Calculated properties

LiCoAsO4 [Pnma]; r²SCAN+U; calculated minimum direct band gap 2.99 eV